* Cs₄MgP₂ (R3̄m): r2SCAN+rVV10 density 3.26 g/cm³, energy above competing phases 82 meV/atom, cohesive energy 2.18 eV/atom